At the RPBE//rev-vdW-DF2 level, the reaction EtCpH* → (EtCp)* + H* on Ru(10-11) (EtCpH: 1-ethylcyclopentadiene) shows an activation barrier from the adsorbed reactant of 0.02 eV and an energy of the transition state relative to the gas-phase reactant of -0.75 eV.
According to RPBE//rev-vdW-DF2, CH$_3$CH(CH$_3$)NCHCHNC(CH)CH$_3$* → CH$_3$CH(CH$_3$)NCCHNC(CH)CH$_3$* + H* on Al/Co-terminated CoAl(110) (remark: the program warned about an electronic state) has an activation barrier from the adsorbed reactant of 0.73 eV.
According to optB88-vdW//rev-vdW-DF2, the surface reaction SiI$_3$N(C(CH$_3$)(NCH$_3$))(CH$_3$)(ads) → SiI$_2$N(C(CH$_3$)(NCH$_3$))(CH$_3$)(ads) + I(ads) on δ-Ni$_2$Si(100) (Ni termination, b < a < c setting) (remark: the same calculation in rev-vdW-DF2 missed its lab check; a lower, chelated state may have been missed) has an activation barrier from the adsorbed reactant of 0.18 eV.
According to optB88-vdW//rev-vdW-DF2, CH$_3$NCH$_2$* → CH$_3$NCH* + H* on the Al-terminated RuAl(100) surface (remark: the same calculation in rev-vdW-DF2 missed its lab check) has an activation barrier from the adsorbed reactant of 0.50 eV and an energy of the transition state relative to the gas-phase reactant of -1.22 eV.
According to optB88-vdW//rev-vdW-DF2, conversion of the ring species cyclo[C(CH$_2$CH$_3$)CH$_2$CH$_2$CH$_2$CH]* to cyclo[C(CH$_2$CH$_3$)CH$_2$CH$_2$CHCH]* with release of H* onto Ir(111) (remark: the same calculation in rev-vdW-DF2 missed its lab check) has an activation barrier from the adsorbed reactant of 0.53 eV and an energy of the transition state relative to the gas-phase reactant of -0.95 eV.
According to rev-vdW-DF2, the reaction Hf(N(CH3)2)3(NH2)* → Hf(N(CH3)2)2(NH2)* + N(CH3)2* on Hf/N-terminated HfN(100) (remark: this method missed its lab check) has an activation barrier from the adsorbed reactant of 1.23 eV.
According to rev-vdW-DF2, the fragmentation of surface-bound SiH$_3$SiH$_2$ into surface-bound SiH$_3$ and SiH$_2$ on CoSi(100) with Co/Si termination and a pre-existing Si adlayer of 12.8 atoms nm⁻² (supercell area of 1.17 nm²) (remark: this method missed its lab check on clean surfaces' barriers) has an activation barrier from the adsorbed reactant of 0.99 eV, a reverse activation barrier from the separately adsorbed products of 1.20 eV and an energy of the transition state less that on the clean surface, both relative to the gas of 2.45 eV.
According to r2SCAN+rVV10//rev-vdW-DF2, ring-opening reaction of cyclo[C(CH$_2$CH$_3$)(O)CHCHCHCHCH]* to adsorbed CH$_3$CH$_2$C(O)CHCHCHCHCH over Mo(110) (remark: the same calculation in rev-vdW-DF2 missed its lab check) has an activation barrier from the adsorbed reactant of 0.43 eV.
At the optB88-vdW//rev-vdW-DF2 level, the reaction SiH2N(CH3)2* → N(CH3)2* + SiH2* on Si/Ti-terminated C54-TiSi2(131) (axes a < b < c) (remark: the same calculation in rev-vdW-DF2 missed its lab check) shows an activation barrier from the adsorbed reactant of 0.30 eV.
At the optB88-vdW//rev-vdW-DF2 level, Ti(NH$_3$)Br$_2$* → Ti(NH$_2$)Br$_2$* + H* on N/Ti-terminated TiN(100) (remark: the same calculation in rev-vdW-DF2 missed its lab check) shows an activation barrier from the adsorbed reactant of 0.66 eV.
At the r2SCAN+rVV10//rev-vdW-DF2 level, the reaction SiHI* → SiH* + I* on Si-terminated IrSi(011) (axes b < a < c) (remark: the same calculation in rev-vdW-DF2 missed its lab check) shows an activation barrier from the adsorbed reactant of 0.44 eV.
According to RPBE//rev-vdW-DF2, the reaction CHNH* → CNH* + H* on N-terminated ε-TaN(10-11) has an activation barrier from the adsorbed reactant of 1.66 eV.